AlCuTi2 in No. 47
functional: PET-OMAD-S (machine-learned potential)
bulk elastic modulus: 114 GPa

GaY4N5 in No. 12
functional: HISS
calculated smallest direct gap: 2.682 eV
directionally averaged hole effective mass (harmonic mean): 0.562 m₀

CoNiS2 in No. 115, +1% uniaxial strain along [100]
functional: HSE06
net magnetization: 0.25 μ_B/atom

Ag3AsS2Te2 in No. 5
functional: r2SCAN+SOC
calculated smallest direct gap: 0.511 eV